Calculated properties

gaseous HfBr, name: hafnium monobromide
functional: B2GP-PLYP-D3(BJ)//ωB97X-D3(BJ)
remark: not checked against measurements; spin-contaminated
electron affinity (vertical): 0.48 eV
adiabatic EA: 0.58 eV
vertical detachment energy (VDE) of the anion: 0.69 eV

a-SiO$_{2}$ (4.1 OH/nm²), reaction Ru(PhEt)(Et-chd) → Ru(PhEt)* + Et-chd (Ru(PhEt)(Et-chd) = (1-ethyl-1,4-cyclohexadiene)(ethylbenzene)ruthenium) at a full inhibitor layer of bis(dimethylamino)dimethylsilane (bound by SiMe2(NMe2)2 + H* → SiC4H12N* + C2H7N; 2.1 per nm²), less one molecule per cell,, 1.45 nm² supercell
functional: r2SCAN+rVV10
remark: not checked against measurements; from a constrained structure, not a true saddle; one patch of a glass that a learned potential made; the constraint may raise the top; the products lie above the transition state; the reference layer relaxed to a lower form; the slab has a lower form
transition-state level, with the zero of energy at the separated reactants: 2.21 eV
inhibitor-induced shift in transition-state energy (inhibited minus uninhibited surface, each at its best site): 1.90 eV

am-Al$_{2}$O$_{3}$ with 7.2 F per nm² of surface, reaction Al* + 3 F* + 2 CH3OH(g) → Al vacancy + AlF(OCH3)2(g) + 2 HF(g) at a top Al atom (originally bonded to 2 O and 2 F), 1.11 nm² surface cell
functional: r2SCAN+rVV10
remark: this method missed its lab check on which materials etch; one patch of a glass that a learned potential made; the surface is metastable, as it has a lower form
energy of the overall reaction per atom removed: 4.33 eV

CuAu-ordered GaAlAs2 [P-4m2], Au on Al's site, an ordered alloy
functional: r2SCAN with HSE06 band edges
remark: such peaks were too low in GaN
emission peak energy for radiative hole capture in charge state -2: 0.96 eV